Computed values

Pt2InAs (#31), (100) facet, 7.4 Å thick film
functional: revPBE
remark: doubtful: it includes the strain energy of another functional's geometry
surface energy σ: 0.80 J/m²